DFT results

Ti(NH3)Br2* → TiBr2* + NH3* on N/Ti-terminated TiN(100) by harmonic transition-state theory on RPBE//rev-vdW-DF2 → lg(k_fwd/s⁻¹) at 200 °C 9.1, lg(k_fwd/s⁻¹) at 300 °C 9.7, lg(k_fwd/s⁻¹) at 400 °C 10.1, base-10 logarithm of the per-site reverse rate constant in s⁻¹ at 300 °C and unit coverages 10.6